Simulation summary

trigonal CsCdInCl₆ in P312 / optPBE-vdW / incompressibility: 18 GPa
Zr4Ti4Ag3Au in I4mm / SevenNet-l3i5 (machine-learned potential) / incompressibility: 114 GPa
BaZnS2O8 in P-3 / GGA-PBEsol / incompressibility: 42 GPa
cubic InTe in Fm3̄m, under 1.5 GPa / SG4 / incompressibility: 58 GPa; vs expt.: InTe (6-coordinate, Fm-3m) at ambient pressure: bulk modulus = 69.7 GPa
orthorhombic PdPt₅B₂ in Immm / GGA-PBEsol / incompressibility: 254 GPa
tetragonal SrTeSe₂ in P4mm / PET-OMat-S (machine-learned potential) / incompressibility: 38 GPa
monoclinic Ag₄Sn in C2/m / MACE-MPA-0 (machine-learned potential) (remark: doubtful) / incompressibility: 69 GPa
SrCaSe4 in C2/m / r²SCAN / incompressibility: 47 GPa
rhombohedral Au₂Ag₃ in R3̄m / EAM (force field) / incompressibility: 122 GPa
tetragonal BaLa₅S₈ in I4̄ / r²SCAN / incompressibility: 70 GPa
tetragonal MgAg₂HfSe₄ in I4̄ / HSE12s / incompressibility: 46 GPa
Al6N5P in R3 / HSE / incompressibility: 177 GPa